Simulation summary

Crystal  Space group  Functional  Result
BaAgSn2S4  Cmcm  r2SCAN+rVV10  minimum Ag–S interatomic distance 2.46 Å; minimum Sn–S interatomic distance 2.66 Å; minimum Ba–S interatomic distance 3.10 Å
Y10NiSb5  Pmc21  r2SCAN+rVV10  per-atom electron population of the occupied Y(4d) states 2.1; occupied Y 4d band centre relative to EF -1.94 eV; per-atom electron population of the occupied Ni(3d) states 8.8; occupied Ni 3d band centre relative to EF -2.19 eV; per-atom electron population of the occupied Sb(5s) states 1.5; occupied Sb 5s band centre relative to EF -9.92 eV